| Crystal | System | Functional | Remark | Result |
|---|---|---|---|---|
| surface reaction Me-amd(ads) + N₂H₄(ads) → HMe-amd(ads) + NH₂NH(ads) on Ru(101̄5) | HMe-amd: N,N'-dimethylacetamidine, Me-amd: N,N'-dimethylacetamidinate | harmonic transition-state theory on r2SCAN+rVV10//rev-vdW-DF2 | the same calculation in rev-vdW-DF2 missed its lab check on barriers | base-10 logarithm of the per-site forward rate constant in s⁻¹ at 200 °C and unit coverages 1.9; base-10 logarithm of the per-site forward rate constant in s⁻¹ at 300 °C and unit coverages 3.6; base-10 logarithm of the per-site forward rate constant in s⁻¹ at 400 °C and unit coverages 4.7; log10 of the site-normalized backward rate constant in s⁻¹ at unit coverages, 300 °C 4.5 |
| the reaction MoO2Cl2* + B* → MoO2Cl* + BCl* on Mo(111) | - | harmonic transition-state theory on r2SCAN+rVV10//rev-vdW-DF2 | the same calculation in rev-vdW-DF2 missed its lab check on barriers; the barrier may be too low, as DFT didn't follow the whole path | base-10 logarithm of the per-site forward rate constant in s⁻¹ at 200 °C and unit coverages 3.0; base-10 logarithm of the per-site forward rate constant in s⁻¹ at 300 °C and unit coverages 4.7; base-10 logarithm of the per-site forward rate constant in s⁻¹ at 400 °C and unit coverages 5.9; log10 of the site-normalized backward rate constant in s⁻¹ at unit coverages, 300 °C 6.9 |
| bond scission of adsorbed HCOOH that gives COOH* and H* on rhodium (211) | - | harmonic transition-state theory on r2SCAN+rVV10//rev-vdW-DF2 | the same calculation in rev-vdW-DF2 missed its lab check on barriers; the slab's lower magnetic state isn't used | 200 °C forward rate constant, log10(k/s⁻¹) 12.3; 300 °C forward rate constant, log10(k/s⁻¹) 12.3; 400 °C forward rate constant, log10(k/s⁻¹) 12.3; log10 of the site-normalized backward rate constant in s⁻¹ at unit coverages, 300 °C 5.9; log10 of the reaction probability per incident gas molecule at 300 °C 0.0 |
| reaction H2O* + O* → 2 OH* on Si-terminated tetragonal MoSi2(112) precovered with 14.5 O per nm² | slab area 1.24 × 10⁻¹⁴ cm² per cell | harmonic transition-state theory on optB88-vdW//rev-vdW-DF2 | the same calculation in rev-vdW-DF2 missed its lab check on clean surfaces' barriers; the surface itself rearranges; the layer has a lower arrangement that the search missed; the layer rearranges into a lower form than its reference; may include a further rebuilding of the surface | base-10 logarithm of the per-site forward rate constant in s⁻¹ at 200 °C and unit coverages 12.0; base-10 logarithm of the per-site forward rate constant in s⁻¹ at 300 °C and unit coverages 12.2; base-10 logarithm of the per-site forward rate constant in s⁻¹ at 400 °C and unit coverages 12.4 |
| bond scission of adsorbed CCO that gives C2* and O* on iridium (111) | - | harmonic transition-state theory on RPBE//rev-vdW-DF2 | - | 200 °C forward rate constant, log10(k/s⁻¹) -24.6; 300 °C forward rate constant, log10(k/s⁻¹) -18.2; 400 °C forward rate constant, log10(k/s⁻¹) -13.8; log10 of the site-normalized backward rate constant in s⁻¹ at unit coverages, 300 °C -1.7 |